Calculated properties

orthorhombic SrPbBiTaO₆ in Amm2, Amm2 chemical order, 0% hetero-pairs by GGA-PBE (remark: doubtful: it includes the strain energy of another functional's geometry) => energy per atom referenced to the Amm2-ordered phase with 100% unlike pairs -3.898 meV per atom